DFT results

We ran r2SCAN with spin–orbit coupling on trigonal NaLaEuF6 (space group P3, No. 143) and found that its spin magnetisation is 0.64 T.
When RaAl2As2O7 (space group R32) is calculated with DFT (r2SCAN), the electron density of states mass is 5.7 m_e, the effective density of conduction states at 300 K is 3.4e+20 per cm³, the distance to the next conduction band is 0.47 eV, the hole mass is 5.7 m_e, the hole density of states mass is 17 m_e and the effective density of valence states at 300 K is 1.8e+21 per cm³.
We ran r2SCAN+rVV10 on orthorhombic TaIrSe4 (space group Pmn2_1, No. 31) and found that its bulk over shear modulus is 1.95, its longitudinal sound speed is 2.95 km/s, its transverse sound speed is 1.63 km/s, its mean sound speed is 1.82 km/s, its Debye temperature is 193 K and its minimum lattice thermal conductivity is 0.44 W/(m K).
When tetragonal V2CuGa (space group P4/mmm, No. 123) is calculated with DFT (r2SCAN), the shear modulus is 59.6 GPa, the Young's modulus is 157 GPa, the Poisson ratio is 0.32, the density is 7.32 g/cm³, the hydrostatic bulk modulus is 141 GPa and the universal anisotropy index is 7.7.
When monoclinic Sr4Cu2Zn3 (space group C2/m, No. 12) is calculated with DFT (r2SCAN), the reflectance (450 nm) is 56 %, the reflectance (550 nm) is 60 %, the reflectance (633 nm) is 66 % and the reflectance (650 nm) is 67 %.
When monoclinic YCuSi3 (space group P2/m, No. 10) is calculated with DFT (r2SCAN), the interband ε2 (0.5 eV) is 61, the interband ε2 (0.75 eV) is 48, the interband ε2 (1 eV) is 33, the interband ε2 (1.25 eV) is 30, the interband ε2 (1.5 eV) is 25 and the interband ε2 (2 eV) is 24.
When monoclinic RbPu2SbS8 (space group Cm, No. 8) is calculated with r2SCAN+rVV10, the site moments (Pu) is 4.04 μB.
We ran DFT (r2SCAN) on TaCoNiRu (space group Pmmm) and found that its elastic constant (C44) is 155 GPa, its elastic constant (C55) is 173 GPa and its elastic constant (C66) is 158 GPa.
We ran r2SCAN+U on MgTi11O20 (space group Pm) and found that its magnetisation is 0.031 T.
We ran DFT (r2SCAN) on orthorhombic LaPt5Ge2 (space group Immm, No. 71) and found that its resistivity times mean free path along worst axis is 22.2 ×10⁻¹⁶ Ω m².
When tetragonal Ca4In2O (space group I4_1/amd, No. 141) is calculated with DFT (r2SCAN), the plasma frequency is 0.79 eV, the rms Fermi velocity is 2.21 ×10⁵ m/s, the resistivity times mean free path is 195 ×10⁻¹⁶ Ω m², the lowest plasma frequency is 0.78 eV, the highest plasma frequency is 0.80 eV and the resistivity times mean free path along best axis is 190 ×10⁻¹⁶ Ω m².
When rhombohedral RhSe (space group R3m, No. 160) is calculated with DFT (r2SCAN), the states at the Fermi level per eV per atom of its element (Rh 4d) is 0.62 and the states at the Fermi level per eV per atom of its element (Se 4p) is 0.26.